Simulation summary

## Fe4Al3 (I4/mmm)
MS-PBEl results
magnetization M: 1.27 Bohr magnetons per atom

## Co1 Ni2 Pt1 Si2 (P4mm), with the lattice vectors of PtPdNi2Si2
DFT-PBEsol results
magnetization M: 0.02 Bohr magnetons per atom